First-principles data

crystal  symmetry  theory  remark  average electron effective mass [m_0]
K2MgZrSe3S  Pm, No. 6  MVS  doubtful  0.65
Ba2Cu3AgO4  C2/m, No. 12  r2SCAN meta-GGA  -  0.40
KInAs  P-1, No. 2  r2SCAN+D3(BJ)  doubtful  0.20
Mg2ZnCdS3Se  Amm2  rSCAN  -  0.22
NaAgGaBO4  I-4, No. 82  HSE06 hybrid DFT  -  0.38
Cd2Zn5HgS2Te6  Amm2  r2SCAN meta-GGA  -  0.10
BaI4  P-1, No. 2  optB88-vdW  doubtful  1.73
Ti3Pt2NiGe3  Imm2, No. 44  DFT (PBEsol)  doubtful  1.46
ZnCN2  I-42d, No. 122  r2SCAN meta-GGA  -  0.76
Sr2TeH2  I4/mmm, No. 139  PBEsol+D3  -  0.38
Cu2HgGeS3Te  Cm  HSE06 hybrid DFT  -  0.12
Mo3Se4Te2  Cm, No. 8  vdW-DF2  doubtful  0.94